DFT results

When the reaction EtOH → C2H5O* + H* (by C-H scission; EtOH = ethanol) on bare Cu(111) surface (0.88 nm² cell, gas at 10 Pa) is calculated with transition-state theory on optB88-vdW//r2SCAN+rVV10 (remark: r2SCAN+rVV10 missed its lab check on sticking probabilities; with estimated vibrations), the log10 of the first-order rate constant for reaction of the adsorbed species, in s⁻¹, at 250 °C is 0.7.